Calculated properties

Within r2SCAN+rVV10 with HSE06 band edges, P-4m2 InGaAs2(100) [zincblende (110)] on P4/nmm LaCuOSe(102) is found to have an Ev(film) - Ev(substrate) of 0.494 eV and an Ec(film) - Ec(substrate) of -1.57 eV. Within r2SCAN+rVV10 with HSE06 band edges, the cubic Mg₂Ge(110)/monoclinic SrBi₂O₄(100) interface is found to have an Ev(film) - Ev(substrate) of 3.83 eV and an Ec(film) - Ec(substrate) of 0.717 eV. Within r2SCAN+rVV10 with HSE06 band edges, the cubic SrZrO₃(100)/2H-AgAlO₂(10-10) interface, coincidence cell 2 is found to have an Ev(film) - Ev(substrate) of 0.260 eV and an Ec(film) - Ec(substrate) of 2.23 eV. Within r2SCAN+rVV10 with HSE06 band edges, the hexagonal CaP(10-10)/cubic AlP(110) interface is found to have an Ev(film) - Ev(substrate) of 1.45 eV and an Ec(film) - Ec(substrate) of 0.214 eV.